* BiRuO<sub>3</sub> (Pm-3m, no. 221): GGA-PBEsol average volume per atom 12 A^3/atom